Computed values

Calculations on Zn₂CdMn in I4/mmm with DFT (LDA) yield a K_MCA (> 0 for an easy axis) of -0.190 MJ/m³, an orbital moment of the most magnetic element of 0.029 μB, an isotropic Poisson ratio (VRH) of 0.338, an isotropic aggregate VP of 4.317 km s⁻¹, a transverse wave speed cT in a polycrystalline solid of 2.137 km s⁻¹ and a Debye temperature from elastic constants of 293.8 K.
With DFT-PBEsol, we obtain for FeCo2Ni in I-4m2 a K_MCA (> 0 for an easy axis) of 0.532 MJ/m³, an orbital moment of the most magnetic element of 0.049 μB, an isotropic Poisson ratio (VRH) of 0.297, an isotropic aggregate VP of 6.403 km s⁻¹, a transverse wave speed cT in a polycrystalline solid of 3.439 km s⁻¹ and a Debye temperature from elastic constants of 521.0 K.
Calculations on Ni₂PdCo₃Fe₂ in Cmmm with DFT (LDA) yield a K_MCA (> 0 for an easy axis) of 0.053 MJ/m³, an orbital moment of the most magnetic element of 0.060 μB, an isotropic Poisson ratio (VRH) of 0.305, an isotropic aggregate VP of 6.362 km s⁻¹, a transverse wave speed cT in a polycrystalline solid of 3.373 km s⁻¹ and a Debye temperature from elastic constants of 507.7 K.
Calculations on GaFe₂Ti in P4/mmm with DFT-PBEsol yield a K_MCA (> 0 for an easy axis) of 0.105 MJ/m³, an orbital moment of the most magnetic element of 0.022 μB, an isotropic Poisson ratio (VRH) of 0.292, an isotropic aggregate VP of 6.459 km s⁻¹, a transverse wave speed cT in a polycrystalline solid of 3.501 km s⁻¹ and a Debye temperature from elastic constants of 509.8 K.
Calculations on FeMn₂Ge₃ in Cmmm with DFT (LDA) yield a K_MCA (> 0 for an easy axis) of -0.648 MJ/m³, an orbital moment of the most magnetic element of 0.029 μB, an isotropic Poisson ratio (VRH) of 0.264, an isotropic aggregate VP of 6.310 km s⁻¹, a transverse wave speed cT in a polycrystalline solid of 3.573 km s⁻¹ and a Debye temperature from elastic constants of 493.0 K.
With DFT (LDA), we obtain for VMnIrRh in Pmmm (+4.5% biaxial strain in the (001) plane) (remark: doubtful) a K_MCA (> 0 for an easy axis) of -2.248 MJ/m³.
With DFT (LDA), we obtain for MnRu₂ in P3̄m1 (remark: not the ground state; doubtful) a K_MCA (> 0 for an easy axis) of 0.031 MJ/m³ and an orbital moment of the most magnetic element of 0.040 μB.
With DFT-PBEsol, we obtain for CoFeTi₂ in P4/mmm a K_MCA (> 0 for an easy axis) of 0.023 MJ/m³, an orbital moment of the most magnetic element of 0.022 μB, an isotropic Poisson ratio (VRH) of 0.340, an isotropic aggregate VP of 6.320 km s⁻¹, a transverse wave speed cT in a polycrystalline solid of 3.113 km s⁻¹ and a Debye temperature from elastic constants of 448.5 K.